r2SCAN+rVV10 with HSE06 band edges predicts that cubic HfN(100) deposited on cubic NaF(100) (remark: this method failed a lab check: a barrier's change between two metals on one substrate) has an electron barrier of 0.0912 eV and a hole barrier of 8.74 eV.
r2SCAN+rVV10 gives R-3m RbErO2(10-14) on Cmcm Gd3NbO7(100) a work of separation of 1.43 J/m², a shortest distance across of 2.18 Å and an interface dipole of 0.418 eV.
r2SCAN+rVV10 gives the NbC(001) (rock salt type)/Ru(0001) interface a work of separation of 3.74 J/m², a work of adhesion (at most twice the metal's surface energy) of 3.74 J/m², a contact angle of 81.2 degrees and a spacing of 2.09 Å.
DFT-PBEsol predicts that Hf₂Ti₃ZnB₈ (R3̄m, #166) has a calculated band gap of 0.00 eV.
r2SCAN+rVV10 with HSE06 band edges predicts that Fm-3m Rb2O(111) on R-3m BaSiF6(11-20) has a valence offset (film less substrate) of 5.63 eV and a conduction offset (film less substrate) of -1.94 eV.
DFT-r2SCAN gives Hf₂AlN MAX phase a net moment of 0.00 μB per atom.
r2SCAN+rVV10 gives cubic ScAuSn(110) covered by rock-salt NaI(110), coincidence cell 2 a work of separation of 0.934 J/m², a shortest distance across of 3.05 Å and an interface dipole of -1.40 eV.
DFT-PBEsol gives LaErIr₂ (P4/mmm, #123) (remark: 4f levels left out) a calculated band gap of 0.00 eV.